First-principles data

formula  case  functional  remark  result
the aqueous cleavage of the Si-N bond of Si(NH2)2F-NHSiH3 (a cluster model of silicon nitride) by H2SO4  3 further explicit waters, etchant at 1 mol/L, its parts already together, associative path  LC-ωPBE-D3(BJ)/SMD//B3LYP-D4  this method missed its lab check  Gibbs energy of the fourth intermediate relative to the separated reactants (adduct, 25 °C) -76.1 kJ/mol; Gibbs energy of the fifth intermediate relative to the separated reactants (adduct, 25 °C) -90.4 kJ/mol; Gibbs energy of the sixth transition state relative to the separated reactants (3 H transfers, 25 °C) -67.8 kJ/mol; Gibbs energy of the sixth intermediate relative to the separated reactants (adduct, 25 °C) -126.6 kJ/mol; Gibbs energy of the seventh transition state relative to the separated reactants (Si-N breaks, 25 °C) -84.1 kJ/mol; Gibbs energy of the product complex relative to the separated reactants (25 °C) -103.9 kJ/mol
Si-O bond breaking by NH₃(aq) in SiO₂ modeled as a SiF₃-OSi(OH)₃ cluster  3 additional explicit H₂O, etchant at 1 mol L⁻¹, associative reaction path  ωB97M-V/SMD//B3LYP-D4  this method missed its lab check  Gibbs energy of the fourth intermediate relative to the separated reactants (adduct, 25 °C) 5.0 kJ/mol; Gibbs energy of the fifth transition state relative to the separated reactants (Si-O breaks, 25 °C) 15.7 kJ/mol; Gibbs energy of the product complex relative to the separated reactants (25 °C) -0.6 kJ/mol
silicon nitride wet-etch step in which aqueous F⁻ with NH₄⁺ breaks the Si-N bond of the model cluster SiF₃-NHSiH₃  associative mechanism, 3 additional explicit waters, preformed etchant complex at 1 mol/L  LC-ωPBE-D3(BJ)/SMD//B3LYP-D4  this method missed its lab check  Gibbs energy of the fourth intermediate relative to the separated reactants (adduct, 25 °C) -54.1 kJ/mol; Gibbs energy of the fifth transition state relative to the separated reactants (Si-N breaks, 25 °C) -30.3 kJ/mol; Gibbs energy of the product complex relative to the separated reactants (25 °C) -49.8 kJ/mol
the aqueous cleavage of the Si-N bond of Si(NH2)3-NHSiH3 (a cluster model of silicon nitride) by OH⁻ with N(CH3)4⁺  3 further explicit waters, etchant at 1 mol/L, its parts already together, associative path  ωB97M-V/SMD//B3LYP-D4  this method missed its lab check  Gibbs energy of the fourth intermediate relative to the separated reactants (adduct, 25 °C) 53.4 kJ/mol; Gibbs energy of the fifth transition state relative to the separated reactants (Si-N breaks, 25 °C) 59.4 kJ/mol; Gibbs energy of the product complex relative to the separated reactants (25 °C) -22.7 kJ/mol
the aqueous cleavage of the Si-N bond of Si(NH2)2F-NHSiH3 (a cluster model of silicon nitride) by HF2⁻  1 further explicit water, etchant at 1 mol/L, associative path  ωB97M-V/SMD//B3LYP-D4  this method missed its lab check; with so few waters the separated reactants lie too high, so the etchant seems too reactive  Gibbs energy of the fourth intermediate relative to the separated reactants (adduct, 25 °C) 22.7 kJ/mol; Gibbs energy of the fifth transition state relative to the separated reactants (H transfer, 25 °C) 29.4 kJ/mol; Gibbs energy of the fifth intermediate relative to the separated reactants (adduct, 25 °C) 23.3 kJ/mol; Gibbs energy of the product complex relative to the separated reactants (25 °C) -35.5 kJ/mol
aqueous cleavage of the Si-O bond of SiF2-O in the ring SiF2O(SiH2O)3 (a cluster model of SiO2) by HF  3 additional explicit H₂O, etchant at 1 mol L⁻¹, associative reaction path  ωB97M-V/SMD//B3LYP-D4  this method missed its lab check  Gibbs energy of the fourth intermediate relative to the separated reactants (adduct, 25 °C) 25.0 kJ/mol; Gibbs energy of the fourth transition state relative to the separated reactants (Si-O breaks, 25 °C) 37.0 kJ/mol; Gibbs energy of the product complex relative to the separated reactants (25 °C) 26.4 kJ/mol
H₂SO₄-promoted Si–N hydrolysis of the silicon nitride model cluster Si(NH₂)₂F-NHSiH₃ in water  associative mechanism, 3 additional explicit waters, preformed etchant complex at 1 mol/L  PBE0-D3(BJ)/SMD//B3LYP-D4  this method missed its lab check  Gibbs energy of the fourth intermediate relative to the separated reactants (adduct, 25 °C) -63.3 kJ/mol; Gibbs energy of the fifth transition state relative to the separated reactants (2 H transfers, 25 °C) -52.4 kJ/mol; Gibbs energy of the fifth intermediate relative to the separated reactants (adduct, 25 °C) -107.4 kJ/mol; Gibbs energy of the sixth transition state relative to the separated reactants (Si-O breaks, 25 °C) -41.1 kJ/mol; Gibbs energy of the sixth intermediate relative to the separated reactants (adduct, 25 °C) -57.5 kJ/mol; Gibbs energy of the seventh transition state relative to the separated reactants (Si-O forms, 25 °C) -38.3 kJ/mol
H₃PO₄-promoted Si–N hydrolysis of the silicon nitride model cluster SiF₃-NHSiH₃ in water  3 additional explicit H₂O, etchant at 1 mol L⁻¹, associative reaction path  PBE0-D3(BJ)/SMD//B3LYP-D4  this method missed its lab check  Gibbs energy of the fourth intermediate relative to the separated reactants (adduct, 25 °C) -28.8 kJ/mol; Gibbs energy of the fifth transition state relative to the separated reactants (Si-O breaks, 25 °C) 11.7 kJ/mol; Gibbs energy of the fifth intermediate relative to the separated reactants (adduct, 25 °C) -10.0 kJ/mol; Gibbs energy of the product complex relative to the separated reactants (25 °C) -20.5 kJ/mol
aqueous cleavage of the Sn-O bond of Sn(CH3)(OH)2-OSn(OH)2CH3 (a cluster model of a tin-oxo resist) by two HF  pathway with the new ligand coordinating to the metal first, 3 additional explicit waters, preformed etchant complex at 1 mol/L  PBE0-D3(BJ)/SMD//B3LYP-D4  this method missed its lab check; includes the metal's uptake of water; the metal may hold too few waters; forms with a further bridge, which can be much lower, were left out  Gibbs energy of the fourth intermediate relative to the separated reactants (with the bond whole and a new group other than water on the metal, 25 °C) -52.2 kJ/mol; Gibbs energy of the fifth transition state relative to the separated reactants (Sn-O breaks, 25 °C) -27.7 kJ/mol; Gibbs energy of the product complex relative to the separated reactants (25 °C) -45.1 kJ/mol
the aqueous cleavage of the Si-N bond of Si(NH2)2F-NHSiH3 (a cluster model of silicon nitride) by HF  2 further explicit waters, etchant at 1 mol/L, associative path  LC-ωPBE-D3(BJ)/SMD//B3LYP-D4  this method missed its lab check  Gibbs energy of the fourth intermediate relative to the separated reactants (adduct, 25 °C) -45.2 kJ/mol; Gibbs energy of the product complex relative to the separated reactants (25 °C) -104.6 kJ/mol
F⁻-assisted aqueous reaction Si(NH₂)₂(OH)-NHSiH₃ + H2O (Si–N cleavage, silicon nitride cluster model)  3 additional explicit H₂O, etchant at 1 mol L⁻¹, associative reaction path  r²SCAN-D4/SMD//B3LYP-D4  this method missed its lab check  Gibbs energy of the fourth intermediate relative to the separated reactants (adduct, 25 °C) 12.7 kJ/mol; Gibbs energy of the fifth transition state relative to the separated reactants (Si-N breaks, 25 °C) 30.7 kJ/mol; Gibbs energy of the product complex relative to the separated reactants (25 °C) -18.9 kJ/mol
Ge-Sn bond breaking by HF(aq) in GeSn modeled as a GeF₃-SnH₃ cluster  3 additional explicit H₂O, etchant at 1 mol L⁻¹, associative reaction path  r²SCAN-D4/SMD//B3LYP-D4  this method missed its lab check  Gibbs energy of the fourth intermediate relative to the separated reactants (with the bond broken and a new group on the center, 25 °C) 140.9 kJ/mol; Gibbs energy of the product complex relative to the separated reactants (25 °C) 12.2 kJ/mol